{"formula": "Ti₂WCo₃Ge₃ (010) surface", "sg": "Amm2", "case": "10.5 Å thin film", "xc": "GGA-PBEsol", "work function [eV]": 4.07}
{"formula": "RbNa₂NiO₂ (100) surface", "sg": "I4/mmm", "case": "9.3 Å thin film", "xc": "GGA-PBEsol", "work function [eV]": 2.09}
{"formula": "PdAu₂Sn₆ (100) surface", "sg": "C2/m", "case": "20.2 Å thin film", "xc": "HSE12s", "work function [eV]": 4.39}
{"formula": "Co₃Zn (11-20) surface", "sg": "R-3m", "case": "3.8 Å thin film", "xc": "HSE", "work function [eV]": 3.98}
{"formula": "RuNi₄Al₅ (100) surface", "sg": "C2/m", "case": "11.8 Å thin film", "xc": "r2SCAN+rVV10", "work function [eV]": 4.40}
{"formula": "TiAu₄ (100) surface", "sg": "I4/m", "case": "12.9 Å thin film", "xc": "r2SCAN+SOC", "work function [eV]": 5.08}
{"formula": "LaBi₃ (100) surface", "sg": "I4/mmm", "case": "7.1 Å thin film", "xc": "GGA-PBEsol", "work function [eV]": 3.87}
{"formula": "Zr₄PtSi (101) surface", "sg": "P4/mcc", "case": "8.3 Å thin film", "xc": "r2SCAN+SOC", "work function [eV]": 3.57}
{"formula": "YAuSi", "sg": "P63mc", "case": "(11-20) surface, 6.4 Å film", "xc": "MVS", "work function [eV]": 4.33}
{"formula": "Mn₂FeSn (110) surface", "sg": "F-43m", "case": "6.3 Å thin film", "xc": "HSE", "work function [eV]": 4.17}
{"formula": "Mg₂HfPt₃ (10-10) surface", "sg": "P-3m1", "case": "11.8 Å thin film", "xc": "r²SCAN", "work function [eV]": 3.79}
{"formula": "half-Heusler TiRhSb (110) surface", "sg": "F-43m", "case": "6.4 Å thin film", "xc": "r2SCAN+D3(BJ)-ATM", "work function [eV]": 4.22}
{"formula": "ditungsten trinitride", "case": "2D sheet", "xc": "GGA-PBEsol", "work function [eV]": 7.01}
{"formula": "Zr₂Ru₃PdSi₃ (110) surface", "sg": "Amm2", "case": "7.1 Å thin film", "xc": "WC", "work function [eV]": 4.17}
{"formula": "SnTe₃ (001) surface", "sg": "P4/nmm", "case": "12.9 Å thin film", "xc": "LDA", "work function [eV]": 5.20}
{"formula": "Sc₄PtCu₂Al (11-20) surface", "sg": "R-3m", "case": "6.9 Å thin film", "xc": "GGA-PBEsol", "work function [eV]": 3.78}